| Formula | Space group | Functional | Remark | K/μ | Longitudinal sound velocity [km s⁻¹] | Transverse acoustic velocity [km s⁻¹] | Average elastic wave velocity v_m [km s⁻¹] | Characteristic Debye temperature Θ [K] | Minimum lattice thermal conductivity [W/(m K)] |
|---|---|---|---|---|---|---|---|---|---|
| cubic ordered Mg0.25Cd0.75S | P-43m, cubic | r²SCAN+rVV10 | - | 3.67 | 4.51 | 2.02 | 2.28 | 234 | 0.57 |
| hexagonal ordered Ba0.5Sr0.5Cu | P6_3mc, hexagonal | r²SCAN+rVV10 | metallic, and in good metals electrons carry most of the heat | 2.42 | 2.80 | 1.45 | 1.62 | 151 | 0.31 |
| Sr5Si2Sb | I4/mcm | r2SCAN | - | 1.33 | 4.31 | 2.64 | 2.92 | 270 | 0.52 |
| cubic MgRu4Sb12 | Im-3, cubic | r2SCAN | metallic, and in good metals electrons carry most of the heat | 3.25 | 4.24 | 1.98 | 2.23 | 230 | 0.55 |
| tetragonal AlRh5Sc4 | P4/mmm, tetragonal | r2SCAN | metallic, and in good metals electrons carry most of the heat | 2.28 | 5.81 | 3.06 | 3.42 | 405 | 1.1 |
| triclinic AlH5C6OCl2 | P-1, triclinic | r²SCAN+rVV10 | - | 2.28 | 3.32 | 1.75 | 1.95 | 250 | 0.70 |
| orthorhombic O13V6 | Fmmm, orthorhombic | r²SCAN+U | metallic, and in good metals electrons carry most of the heat | 2.69 | 8.27 | 4.12 | 4.62 | 612 | 1.8 |
| trigonal Al8Mg3Sr | P3m1, trigonal | r2SCAN | metallic, and in good metals electrons carry most of the heat | 2.10 | 6.15 | 3.32 | 3.71 | 408 | 0.97 |
| rhombohedral BiFeO3 | R3c | r²SCAN+U | - | 2.50 | 4.55 | 2.32 | 2.60 | 334 | 0.95 |
| tetragonal BaCl2Hg2O2 | P4/mbm, tetragonal | r2SCAN | - | 3.56 | 3.11 | 1.41 | 1.59 | 168 | 0.42 |
| LaNiAgAl5 | Imm2 | r2SCAN | metallic, and in good metals electrons carry most of the heat | 1.65 | 5.87 | 3.40 | 3.77 | 427 | 1.0 |
| tetragonal Ga2MgRh4Sc | P4/mmm, tetragonal | r2SCAN | metallic, and in good metals electrons carry most of the heat | 2.00 | 5.74 | 3.14 | 3.50 | 430 | 1.1 |
| cubic NiSSe | P2_13, cubic | r2SCAN | - | 1.37 | 5.46 | 3.32 | 3.67 | 426 | 1.0 |
| BaZnOS | Pca21 | r2SCAN | - | 1.53 | 4.13 | 2.44 | 2.70 | 291 | 0.66 |
| triclinic BaCaCo2F8 | P-1, triclinic | r²SCAN+U | - | 2.32 | 4.73 | 2.48 | 2.77 | 336 | 0.90 |
| triclinic O5V2 | P1, triclinic | r²SCAN+rVV10 | - | 1.92 | 4.75 | 2.63 | 2.93 | 370 | 1.0 |